monoclinic K3Fe2Cl9 (Cm) | r²SCAN+U | density 2.22 g/cm³ | energy above competing phases 55 meV/atom
hexagonal Li2GaGe (P63/mmc) | r2SCAN | density 3.76 g/cm³ | energy above competing phases 132 meV/atom | cohesive energy 2.69 eV/atom | states at Fermi level 0.45 per eV per atom